DFT results

formula, symmetry, case, method, remark, result
gas-phase reaction Nb(CH₃O)₂Cl₃ + CH₃OH → Nb(CH₃O)₃Cl₂ + HCl, -, -, PBE0-D3(BJ)//ωB97X-D3(BJ), the same calculation in ωB97M-V missed its lab check on transition metals' reaction enthalpies, reaction enthalpy at 298 K -2.2 kJ/mol
α-cristobalite SiO₂(101) surface with 4.9 single silanol groups/nm², -, "reaction O-AlMeCl* + H → O-AlCl(CH2)* + H2 (hydrogen abstraction by a radical; following O-H* + AlMe2Cl → O-AlMeCl* + CH4; the grafted Al is bonded to one O and one OH of the surface), 1.63 nm² cell", transition-state theory on rev-vdW-DF2//r2SCAN+rVV10, not checked against measurements, "log10 of the rate of crossing the barrier in s⁻¹ (from the gas at 1 Torr, per free site, 100 °C) 4.4; log10 of the rate of crossing the barrier in s⁻¹ (from the gas at 1 Torr, per free site, 200 °C) 4.3; log10 of the rate of crossing the barrier in s⁻¹ (from the gas at 1 Torr, per free site, 300 °C) 4.3; log10 of the rate of crossing the barrier in s⁻¹ (from the gas at 1 Torr, per free site, 400 °C) 4.2"
single N atom inserted into amorphous Ta₅₀N₃₂O₁₈, -, "mean over cells, most stable site half filled in equilibrium with ideal N2 gas", DFT-r2SCAN, "not checked against measurements; a site's energy may be too low, if the glass itself settled; a most stable site has a host atom moved to another place, and a lower one may have been missed; a cell of the glass isn't fully settled; a learned potential made the glass", log10 of the gas pressure in bar (25 °C) -72.0; log10 of the gas pressure in bar (100 °C) -55.7; log10 of the gas pressure in bar (400 °C) -26.9
amorphous HfO₂ sandwiched between W(110) electrodes with 6.2 additional O atoms/nm², -, added O atom (bonded to 3 W at 2.11 to 2.26 Å and 2 Hf at 2.41 to 2.43 Å; 1.4 Å outside the electrode's outer plane) at interstitial O (1.4 Å outside the electrode's outer plane) in a stack, DFT-r2SCAN, "one small model of the interface; the stack has a lower, rebuilt form", Bader charge of O (ground state) -1.28 e
"amorphous mixed oxide of indium, gallium and zinc in the atomic proportions 3:2:1", -, "In atom (bonded to 5 O; to 6 O without the defect; 2.14 Å from the defect) at an O vacancy (charge 0; the missing O was bonded to 3 In and 1 Ga; nearest metals In at 1.9 Å, In at 2.1 Å, In at 2.4 Å, Ga at 2.4 Å and Ga at 3.7 Å)", HSE06 on r2SCAN geometries, "such values missed their lab check, which had only other elements; a learned potential made the glass; it may ionize in a larger cell", quadrupole coupling C_Q of ¹¹⁵In 234 MHz
a-InZnO (In:Zn = 1:1), -, "O atom (bonded to 4 In; 3.00 Å from the defect) at an O vacancy (charge 0; the missing O was bonded to 2 In and 2 Zn; nearest metals In at 1.7 Å, In at 2.0 Å, Zn at 2.1 Å, Zn at 2.5 Å and In at 3.6 Å)", DFT-r2SCAN, not checked against measurements; a learned potential made the glass; with the core hole its sign may differ, initial-state O 1s binding-energy shift (relative to its element's mean in the defect-free film) -0.13 eV; initial-state O 1s binding-energy shift (relative to the same atom without the defect) 0.05 eV
Al7BN8, Cm, "interstitial Co, an ordered alloy", DFT-HSE06, a lower state may be missing; less sure for a partly filled d or f shell; the host's gap may be too narrow; this method missed its lab check, transition level above valence band (+2/+1) 0.81 eV; transition level below conduction band (+2/+1) 4.23 eV; transition level above valence band (+1/0) 2.68 eV; transition level below conduction band (+1/0) 2.36 eV; transition level above valence band (0/-1) 4.43 eV; transition level below conduction band (0/-1) 0.62 eV
C, Fd-3m, "Ge on C's site next to O on C's site, charge +1, spin 1/2, about Cs symmetry, nucleus: C with 4 C at 1.53 to 1.55 Å, 2.33 Å from the atom with the most spin", DD-PBE0 on HSE06 geometries, -, isotropic ¹³C hyperfine coupling a 28.2 MHz; axial ¹³C hyperfine coupling b (A∥ = a + 2b) 3.65 MHz; net spin on the atom (in its Voronoi cell) 0.030 electrons
α-Al₂O₃(11̄02) (initially bare) after replacement of 0.8 O/nm² with 2 F per O, -, 1.22 nm² cell, r2SCAN+rVV10, -, mean Bader charge before the modification (surface Al bonded to 1 F of the added atoms) 2.58 e; mean Bader charge after the modification (surface Al bonded to 1 F of the added atoms) 2.59 e; mean length of the intact back bonds to O before the modification (surface Al bonded to 1 F of the added atoms) 1.909 Å; mean length of the intact back bonds to O after the modification (surface Al bonded to 1 F of the added atoms) 1.863 Å
amorphous In-Ga-Zn oxide (In:Ga:Zn = 1:1:2), -, "Zn atom (neighbours O at 1.87, 1.99, 2.02 and 2.03 Å; nearest metal Zn at 2.95 Å; 4.84 Å from the defect) at an O vacancy with one H 3.1 Å away (charge 0; as H on metal; the missing O was bonded to 2 Ga and 1 Zn; the metals nearest to the vacant site are In at 1.9 Å, Zn at 2.2 Å, Ga at 2.7 Å, In at 3.0 Å and Ga at 3.1 Å)", DFT-r2SCAN, a learned potential made the glass; it may ionize in a larger cell; this form is never the stable one in HSE06, net s spin on the atom (in its PAW sphere) 0.004 electrons; net p spin on the atom (in its PAW sphere) 0.003 electrons; net d spin on the atom (in its PAW sphere) 0.003 electrons
amorphous phase of CaMgSi₂O₆, -, "reaction Ca-O + HF → Ca-F + H-O of one molecule with one Ca-O bond, at one 2.36 Å bond picked as typical, with the attacked Ca bonded to 6 O, and the leaving O to 1 Si, 1 Mg and 1 Ca at angles of 104° and 129° to the bond, in the product", r2SCAN+rVV10, a learned potential made the glass; other bonds change too; the attacked bond doesn't fully break, distance from the attacked Ca to the leaving O 2.71 Å; distance from the attacked Ca to the molecule's F 2.25 Å; distance from the molecule's F to the transferred H 3.20 Å; distance from the leaving O to the transferred H 1.01 Å
Al₇InN₈, #8, "Re_{In} center, an ordered alloy", r2SCAN with HSE06 band edges, "spin-orbit coupling matters here, and is left out; less sure for a partly filled d or f shell; the host's gap may be too narrow", transition level above valence band (+2/+1) 2.48 eV; transition level below conduction band (+2/+1) 2.05 eV; transition level above valence band (+1/0) 3.29 eV; transition level below conduction band (+1/0) 1.24 eV; transition level above valence band (0/-1) 4.12 eV; transition level below conduction band (0/-1) 0.41 eV
polar orthorhombic (Pca21) HfO₂ with Y on 6.25% of the cation sites and compensating vacancies on 1.56% of the O sites, -, "(111) film at -2% biaxial strain, one quasi-random Hf30Y2O63 cell, uniform polarization reversal with oxygen crossing the cation planes, through Pbcm", HSE06 on r2SCAN+rVV10 geometries, -, theoretical band gap (at the transition state) 4.8 eV
a-InZnO (In:Zn = 1:3), -, "defect-free, quenched sample 5", LAK ΔSCF on r2SCAN geometries, such values missed their lab check; a learned potential made the glass, change in the mean binding-energy difference O 1s less In 3d (relative to crystalline In2O3) 0.04 eV; change in the mean binding-energy difference O 1s less Zn 2p (relative to crystalline ZnO) -0.45 eV
monoclinic hafnium dioxide, -, "nearest-neighbor Ba_{Hf}–Nb_{Hf} pair, charge 0, spin 1/2, about C1 symmetry, nucleus: O with 1 O at 2.04 Å and 4 Hf at 2.13 to 2.77 Å, with the most spin", DFT-HSE06, this charge is never the stable one, net p spin on the atom (in its PAW sphere) 0.460 electrons
RuCl₂(CO)₃ on the (0001) surface of ruthenium precovered with 12.6 silicon atoms per nm², -, 1.59 nm² cell, r2SCAN+rVV10//rev-vdW-DF2, the same calculation in rev-vdW-DF2 missed its lab check on clean surfaces; the surface itself rearranges; an adsorbed state may be short-lived; it may split as it lands; the layer has a lower arrangement that the search missed; the search may have missed a lower arrangement of the layer, adsorption energy (negative if bound) -3.71 eV
reaction TiCl₄* + SiCl₃* → TiCl₃* + SiCl₄* on the Si/Ti-terminated Ti₅Si₃(0001) surface, -, -, harmonic transition-state theory on r2SCAN+rVV10//rev-vdW-DF2, "the same calculation in rev-vdW-DF2 missed its lab check on barriers; run without spin, with rev-vdW-DF2's change with spin added; the program warned about an electronic state; a much lower path may exist; only an estimate, as no saddle converged; further bonds break past the saddle", "log10 of the forward rate constant in s⁻¹ (200 °C, per site at unit coverages) -9.0; log10 of the forward rate constant in s⁻¹ (300 °C, per site at unit coverages) -5.1; log10 of the forward rate constant in s⁻¹ (400 °C, per site at unit coverages) -2.3; log10 of the backward rate constant in s⁻¹ (300 °C, per site at unit coverages) -3.6"
pristine palladium (111) substrate, -, "Cl atom (bonded to 3 Pd of the surface) of the adsorbed product of the step MoCl5 → MoCl4* + Cl*, coverage 0.95 per nm²", r2SCAN ΔSCF on r2SCAN+rVV10 geometries, "its lab check passed, but had no case like this; may be in another magnetic state; the product may have lower forms", "core-level Cl 2p3/2 binding energy (from the Fermi level, calibrated to one measured line) 197.93 eV"
RuSi (ruthenium monosilicide), #221, one Ar atom captured by the Ru monovacancy, RPBE on rescaled r2SCAN geometries, "not checked against measurements; the small cell strains the interstitial, raising its energy", log10 of the vacancies per host atom needed to trap half of the Ar (100 °C) -63.6; log10 of the vacancies per host atom needed to trap half of the Ar (400 °C) -34.9; log10 of the vacancies per host atom needed to trap half of the Ar (800 °C) -21.6
reaction Al(C2H5)3* → Al(C2H5)2* + C2H5* on Al-terminated RuAl(100) precovered with 2.5 acac per nm², -, "1.61 nm² cell, acac: acetylacetonate", rev-vdW-DF2, -, Al-C distance in the transition state (breaking bond) 3.98 Å; magnitude of the transition state's imaginary frequency (rigid slab) 168 cm-1; net Bader charge on the adsorbate in the transition state -0.44 e; zero-point correction to the forward barrier -0.03 eV
rhombohedral LaAlO3, R-3c, "Si on Al's site next to a vacancy of La, charge -2", DFT-r2SCAN, -, Bader charge of O (mean over 3 atoms 1.7 Å from the defect's centre) -1.56 e; Bader charge of O (mean over 6 atoms 3.1 Å from the defect's centre) -1.56 e; Bader charge of O (mean over 3 atoms 3.3 Å from the defect's centre) -1.55 e; Bader charge of La (mean over 2 atoms 4.1 Å from the defect's centre) 2.14 e; Bader charge of O (mean over 3 atoms 4.2 Å from the defect's centre) -1.55 e
transition state for the gas-phase ligand-exchange reaction InCl₃ + BBr₃ → InBrCl₂ + BBr₂Cl, -, "singlet path, step 1 of 2", ωB97X-D3(BJ), -, B-Cl distance (bond that the reaction forms) 2.57 Å; B-Cl Mayer bond order (bond that the reaction forms) 0.30
SrZrO₃ perovskite (2 Nd_Sr + 1 Sr vacancy per 8 f.u.), -, "lowest arrangement found, stress-free, space group Pm, pseudocubic axes a ≤ b ≤ c", DFT-PBEsol, not checked against measurements; includes local shifts around the defects, mean polar displacement of Zr along a 0.032 Å; mean polar displacement of Zr along b 0.000 Å; mean polar displacement of Zr along c 0.034 Å
initially adsorbate-free p(2×2) asymmetric-dimer Si(100) slab with Cl added at an areal density of 10.2 nm⁻², -, "one impact of a neutral 15 eV Ar atom, incident along the normal, aimed at a point 0.1 Å from the highest Si atom, on a line that passes 1.85 Å from Cl 1.0 Å above the top and 0.10 Å from Si at the top, slab at 0 K", r2SCAN molecular dynamics, "not checked against measurements; one trajectory, not a mean", kinetic energy of the reflected Ar 1.52 eV; share of its energy that the reflected Ar keeps 10.1 %; exit angle of the reflected Ar (from the normal) 20 degrees; scattering angle of the reflected Ar (from its incident direction) 160 degrees; kinetic energy of the SiCl3 ejected from the front 0.59 eV; exit angle of the SiCl3 ejected from the front (from the normal) 12 degrees